Simulation summary

crystal & space group & system & functional & remark & A$_{iso}$(¹⁷⁷Hf) [MHz] & axial part (A∥ − A$_{iso}$)/2 of the ¹⁷⁷Hf hyperfine tensor [MHz] \\
\hline
monoclinic HfO2 & P21/c & In on Hf's site next to interstitial Cu, charge +1, spin 1/2, about C1 symmetry, nucleus: Hf with 7 O at 2.04 to 2.25 Å, 3.78 Å from the atom with the most spin & r2SCAN on HSE06 geometries & hardly checked against measurements for such a metal; the isotropic part lacks core polarization & 2.69 & 0.81 \\